Within rev-vdW-DF2//r2SCAN+rVV10, the reaction Ru(EtCp)2 → C14H17Ru* + H* (by C-H scission; Ru(EtCp)2 = bis(ethylcyclopentadienyl)ruthenium) at a full inhibitor layer of pyridine (bound by pyridine → C5H4N* + ½ H2; 4.7 per nm²), less one molecule per cell, on clean W(110) surface (1.48 nm² supercell) (remark: not checked against measurements; the inhibitors move aside, over an unknown barrier) is found to have an ETS relative to the separated reactants of 0.34 eV, an activation energy Ea referenced to the adsorbed state of 1.43 eV, a transition-state energy difference between the inhibited and uninhibited surfaces (inhibited − uninhibited, each at its best site) of 3.80 eV and a reaction energy with the products still adsorbed, referenced to the separated reactants of -0.34 eV.
Within optB88-vdW//r2SCAN+rVV10, the reaction O-H* + MoO2Cl2 → O-MoO2Cl* + HCl on amorphous Ta2O5 with 4.7×10¹⁴ OH/cm² (1.27 nm² supercell) (remark: r2SCAN+rVV10 missed its lab check on barriers; a higher saddle may lie on the way; a lower path may exist; a proton moves first, over the path's highest saddle; one patch of a glass that a learned potential made; other bonds change too; the slab has a lower form) is found to have a transition-state energy (relative to the separated reactants, after a proton's move) of -1.25 eV.
The reaction Ru(C6H6)(chd) → Ru(chd)* + C6H6* (Ru(C6H6)(chd) = (benzene)(1,3-cyclohexadiene)ruthenium) on clean Co(0001) surface (0.84 nm² supercell) was studied in optB88-vdW//r2SCAN+rVV10 (remark: r2SCAN+rVV10 missed its lab check on barriers; a higher saddle may lie on the way; crowded by its periodic images; the saddle may be that of another motion), where its ETS relative to the separated reactants equals -1.43 eV.
Within HSE06-D3(BJ)//r2SCAN+rVV10, the reaction PH3(g) → PH2* + H* (dissociative adsorption) at the two atoms of one dimer (bare Si and bare Si) on clean Si(001)-(2×1) with one Ge substituted at the closest like top-layer site that is not bonded to the reaction site (2.36 nm² surface cell) (remark: r2SCAN+rVV10 missed its lab check on barriers) is found to have an ETS relative to separated reactants of -0.61 eV and a reverse activation energy of 1.79 eV.
The reaction N-H* + Hf(NMe2)4 → N-Hf(NMe2)3* + HNMe2 (Hf(NMe2)4 = tetrakis(dimethylamido)hafnium) at a full inhibitor layer of acetic acid (bound by AcOH + NH2* → C2H3O2* + NH3; 4.3 per nm²) on amorphous Si3N4 with surface densities of 4.3 NH2 and 4.3 NH per nm² (1.16 nm² supercell) was studied in rev-vdW-DF2//r2SCAN+rVV10 (remark: not checked against measurements; its edge-sharing tetrahedra may be unusually reactive; one patch of a glass that a learned potential made; the slab has a lower form), where its ETS relative to the separated reactants equals 0.70 eV, its activation energy Ea referenced to the adsorbed state equals 1.39 eV, its transition-state energy difference between the inhibited and uninhibited surfaces (inhibited − uninhibited, each at its best site) equals 1.33 eV, its reaction energy with the products still adsorbed, referenced to the separated reactants equals 0.38 eV and its ΔEr for non-interacting reactants going to non-interacting products equals 0.06 eV.
Within r2SCAN+rVV10, the reaction [C2H3O2]* + Hf(MeCp)2Me(OMe) → Me* + [C2H3O2]Hf(MeCp)2(OMe)* (Hf(MeCp)2Me(OMe) = methoxo(methyl)bis(methylcyclopentadienyl)hafnium) at a full inhibitor layer of acetic acid (bound by AcOH + OH* → C2H3O2* + H2O; 6.7 per nm²), less one molecule per cell, on amorphous HfO2 with 6.7×10¹⁴ OH/cm² (1.19 nm² supercell) (remark: not checked against measurements; one patch of a glass that a learned potential made) is found to have an ETS relative to the separated reactants of 0.96 eV, an activation energy Ea referenced to the adsorbed state of 1.71 eV and a reaction energy with the products still adsorbed, referenced to the separated reactants of 0.49 eV.
The reaction Mo(C6H6)2 → C12H11Mo* + H* (by C-H scission, with the H going to the surface's N) on bare TiN(100) (1.16 nm² cell) was studied in r2SCAN+rVV10 (remark: this method missed its lab check on barriers; a structure isn't fully relaxed), where its ETS relative to the separated reactants equals 0.25 eV.
Within ωB97M-V//r2SCAN+rVV10, the reaction O-[C2H6ClSi]* + HfCl4 → O-HfCl3* + [C2H6ClSi]Cl at a full inhibitor layer of dichlorodimethylsilane (bound by SiMe2Cl2 + H* → SiC2H6Cl* + HCl; 2.8 per nm²), less one molecule per cell, on amorphous SiO2 with 4.1×10¹⁴ OH/cm² (1.45 nm² supercell) (remark: not checked against measurements; one patch of a glass that a learned potential made; the slab has a lower form) is found to have an ETS relative to the separated reactants of 1.13 eV, an activation energy Ea referenced to the adsorbed state of 2.15 eV, a reaction energy with the products still adsorbed, referenced to the separated reactants of -0.10 eV and a ΔEr for non-interacting reactants going to non-interacting products of -0.18 eV.
The reaction Si-H + H2S → Si-SH + H2 of one molecule with one Si-H bond in hydrogenated amorphous silicon carbonitride (SiCN:H) with 39% H (modelled as Si36N22C28H54) (at one 1.5 Å bond picked for a low product, with the attacked Si bonded to 1 H, 1 N and 2 C, and the leaving H to 1 Si) was studied in r2SCAN+rVV10 (remark: barely checked against measurements; the glass is a bond-switching model; probably about 0.2 eV too low, to judge by coupled cluster on molecules), where its transition-state energy relative to the gas-phase molecule and pristine glass equals 1.72 eV and its activation energy Ea from the lowest-energy pre-reaction state at the bond equals 2.16 eV.
Within r2SCAN+rVV10, the reaction [C4H4N]* + Mo(CO)6 → [C4H4N]Mo(CO)5* + CO at a full inhibitor layer of pyrrole (bound by pyrrole → C4H4N* + ½ H2; 4.6 per nm²) on bare Mo(110) (1.54 nm² cell) (remark: not checked against measurements) is found to have an ETS relative to the separated reactants of 0.43 eV, an activation energy Ea referenced to the adsorbed state of 1.03 eV, a reaction energy with the products still adsorbed, referenced to the separated reactants of -0.10 eV and a ΔEr for non-interacting reactants going to non-interacting products of -0.08 eV.
Within rev-vdW-DF2//r2SCAN+rVV10, the reaction Ru(dmpd)2 → C14H21Ru* + H* (by C-H scission; Ru(dmpd)2 = bis(2,4-dimethylpentadienyl)ruthenium) at a full inhibitor layer of butanethiol (bound by BuSH → C4H9S* + ½ H2; 5.7 per nm²) on clean Ru(0001) surface (1.57 nm² supercell) (remark: not checked against measurements; a surface atom is drawn up, over an unknown barrier; from a constrained structure, not a true saddle) is found to have an ETS relative to the separated reactants of 6.08 eV, an activation energy Ea referenced to the adsorbed state of 6.56 eV and a transition-state energy difference between the inhibited and uninhibited surfaces (inhibited − uninhibited, each at its best site) of 9.04 eV.
Within r2SCAN on r2SCAN+rVV10 geometries, the reaction Si-O + HF → Si-F + H-O of one molecule with one Si-O bond in Hf2Si2O5N2 (amorphous) (at one 1.6 Å bond picked for a low transition state, with the attacked Si bonded to 3 O and 1 N, and the leaving O to 1 Si and 1 Hf at an angle of 137° to the bond) (remark: barely checked against measurements; a learned potential made the glass; other bonds change too; probably about 0.2 eV too low, to judge by coupled cluster on molecules; the search is unsure in glasses with a metal; the highest of 2 saddles; the attacked bond doesn't fully break) is found to have a transition-state energy relative to the gas-phase molecule and pristine glass of -0.33 eV.
Within rev-vdW-DF2//r2SCAN+rVV10, the reaction [C2H3O2]* + Ru(EtCp)2 → EtCp* + [C2H3O2]Ru(EtCp)* (Ru(EtCp)2 = bis(ethylcyclopentadienyl)ruthenium) at a full inhibitor layer of acetic acid (bound by AcOH + OH* → C2H3O2* + H2O; 5.4 per nm²) on amorphous Al2O3 with 7.2×10¹⁴ OH/cm² (1.11 nm² supercell) (remark: not checked against measurements; from a constrained structure, not a true saddle; one patch of a glass that a learned potential made; the reference layer relaxed to a lower form; the slab has a lower form) is found to have an ETS relative to the separated reactants of 4.48 eV.
The reaction Si-O + H2 → Si-H + H-O of one molecule with one Si-O bond in phosphosilicate glass (P/Si molar ratio 0.125, simulated as Si32P4O74) (scission of a representative 1.62 Å bond, with 4 O around the attacked silicon and 2 Si subtending 148° at the leaving oxygen) was studied in r2SCAN on r2SCAN+rVV10 geometries (remark: barely checked against measurements; the glass is a bond-switching model; probably about 0.2 eV too low, to judge by coupled cluster on molecules), where its transition-state energy relative to the gas-phase molecule and pristine glass equals 2.84 eV and its activation energy Ea from the lowest-energy pre-reaction state at the bond equals 2.68 eV.
The reaction Si-CH3 + NH3 → Si-NH2 + CH4 of one molecule with one Si-CH3 bond in amorphous organosilicate dielectric (SiCOH) containing one -CH3 group per silicon atom (simulated as Si22C22O33H66) (for one representative 1.85 Å Si–C bond, attacked Si coordinated by 3 O and 1 C, leaving C by 3 H and 1 Si, at 110°, 111° and 112° to the breaking bond) was studied in r2SCAN+rVV10 (remark: barely checked against measurements; the glass is a bond-switching model; probably about 0.2 eV too low, to judge by coupled cluster on molecules), where its transition-state energy relative to the gas-phase molecule and pristine glass equals 2.25 eV and its activation energy Ea from the lowest-energy pre-reaction state at the bond equals 2.18 eV.
The reaction Ru(tmm)(CO)3 → Ru(tmm)(CO)2* + CO (Ru(tmm)(CO)3 = tricarbonyl(trimethylenemethane)ruthenium) at a full inhibitor layer of acetylacetone (enol) (bound by Hacac + OH* → C5H7O2* + H2O; 2.0 per nm²), less one molecule per cell, on amorphous TiO2 with 4.1×10¹⁴ OH/cm² (1.46 nm² supercell) was studied in HSE06-D3(BJ)//r2SCAN+rVV10 (remark: not checked against measurements; from a constrained structure, not a true saddle; one patch of a glass that a learned potential made), where its ETS relative to the separated reactants equals 1.03 eV, its activation energy Ea referenced to the adsorbed state equals 1.91 eV and its transition-state energy difference between the inhibited and uninhibited surfaces (inhibited − uninhibited, each at its best site) equals 0.23 eV.